* A15 Mo3Ge: r2SCAN ΔH_f -0.2 eV/atom [expt.: formation enthalpy = -21 kJ/mol]
* LiPd2PtB in P-62m: r2SCAN ΔH_f -0.4 eV/atom
* monoclinic NiZr2P in P21/m: r2SCAN ΔH_f -1.1 eV/atom
* cubic Sc4AsSe3 in Pm-3m: r2SCAN ΔH_f -1.8 eV/atom